Simulation summary

PBE run on monoclinic TiGe2O6 (001) (C2), film thickness 5.9 Å finished: E_vac − E_VBM = 7.8 eV
PBEsol run on zinc-blende gallium bismide (110), film thickness 9.0 Å finished: E_vac − E_VBM = 4.1 eV
PBEsol run on tetragonal ordered Sn0.5Ge0.5O2 (110) (I4_1md), film thickness 9.2 Å finished: E_vac − E_VBM = 8.1 eV
PBE run on HfVSi4 (Amm2), (010) surface, 7.1 Å film finished: E_vac − E_VBM = 4.6 eV
HSE06@PBE run on orthorhombic GaAl2P2As (010) (Imm2), film thickness 5.9 Å finished: E_vac − E_VBM = 5.7 eV
PBE+D3(BJ) run on monoclinic Ba2CaB2O6 (100) (C2/m), film thickness 12.6 Å finished: E_vac − E_VBM = 3.6 eV
HSE06@PBE run on orthorhombic germanium (001) (Cmcm), 19.8 Å film with H-terminated surfaces (remark: doubtful: the step to a band edge, which was taken from another method's bands, may not hold here) finished: E_vac − E_VBM = 4.5 eV
WC run on B2AsSb (R3m), (11-20) surface, 8.9 Å film finished: E_vac − E_VBM = 4.9 eV
LAK run on Sn2SSe (P21/m), sheet, 1 layer finished: E_vac − E_VBM = 4.4 eV
PBE+D3(BJ) run on rhombohedral CdIn4As4S (11-20) (R3m), film thickness 4.3 Å finished: E_vac − E_VBM = 5.2 eV
PBE run on rhombohedral Ba2PCl (11-20) (R-3m), film thickness 6.9 Å finished: E_vac − E_VBM = 2.2 eV
LDA run on rhombohedral ordered InSe0.5S0.5 (R3m), two-dimensional structure, 4 layers thick (remark: doubtful) finished: E_vac − E_VBM = 5.7 eV